## SnGe(0001) slab (space group No. 166), H-capped slab of thickness 14.3 Å
DFT-LDA results
remark: doubtful: it includes the strain energy of another functional's geometry
excess energy per unit surface area vs. the bulk and free H2 molecules: 0.314 J m⁻²